Simulation summary

* α-P$_{3}$N$_{5}$ [C2/c], at 600 kelvin: r²SCAN a-axis lattice thermal conductivity of a single 100 nm grain 5.9 W/m-K, b-axis κ$_{ph}$ within one 100 nm crystallite 3.6 W/m-K, single-grain lattice thermal conductivity κ$_{l}$ (c axis, 100 nm grain) 5.0 W/m-K
* FeCl3 [P312], at 300 K: r2SCAN+U+rVV10 a-axis lattice thermal conductivity of a single 100 nm grain 3.5 W/m-K, b-axis κ$_{ph}$ within one 100 nm crystallite 3.5 W/m-K, single-grain lattice thermal conductivity κ$_{l}$ (c axis, 100 nm grain) 0.65 W/m-K
* SrTcO3 [Pnma], at 600 K: r²SCAN a-axis lattice thermal conductivity of a single 100 nm grain 2.6 W/m-K, b-axis κ$_{ph}$ within one 100 nm crystallite 2.3 W/m-K, single-grain lattice thermal conductivity κ$_{l}$ (c axis, 100 nm grain) 2.5 W/m-K
* Mg1 Ni2 O4 [I4$_{1}$/amd], at 600 kelvin: r2SCAN+U a-axis lattice thermal conductivity of a single 100 nm grain 8.3 W/m-K, b-axis κ$_{ph}$ within one 100 nm crystallite 8.3 W/m-K, single-grain lattice thermal conductivity κ$_{l}$ (c axis, 100 nm grain) 5.1 W/m-K
* Be2 O10 P3 Rb1 [C2/c], at 300 kelvin: r²SCAN a-axis lattice thermal conductivity of a single 100 nm grain 2.9 W/m-K, b-axis κ$_{ph}$ within one 100 nm crystallite 1.9 W/m-K, single-grain lattice thermal conductivity κ$_{l}$ (c axis, 100 nm grain) 1.6 W/m-K
* F1 Fe1 Nb1 O3 [P2$_{1}$/m], at 300 kelvin: r2SCAN+U a-axis lattice thermal conductivity of a single 100 nm grain 1.9 W/m-K, b-axis κ$_{ph}$ within one 100 nm crystallite 2.7 W/m-K, single-grain lattice thermal conductivity κ$_{l}$ (c axis, 100 nm grain) 2.6 W/m-K
* Nb2Co2GaBi [I-42d], at 300 K: r²SCAN a-axis lattice thermal conductivity of a single 100 nm grain 8.1 W/m-K, b-axis κ$_{ph}$ within one 100 nm crystallite 8.1 W/m-K, single-grain lattice thermal conductivity κ$_{l}$ (c axis, 100 nm grain) 5.3 W/m-K
* orthorhombic Ni$_{3}$(AsO$_{4}$)$_{2}$, at 600 kelvin: r2SCAN+U a-axis lattice thermal conductivity of a single 100 nm grain 5.1 W/m-K, b-axis κ$_{ph}$ within one 100 nm crystallite 4.2 W/m-K, single-grain lattice thermal conductivity κ$_{l}$ (c axis, 100 nm grain) 5.3 W/m-K